Compound, Symmetry, System, Functional, Pair separation r(C–O) for the most stable structure identified [Å]
RuAl, Pm-3m, "C-O pair (interstitial C and interstitial O), CsCl type structure, 108-site supercell", DFT (r2SCAN), 4.21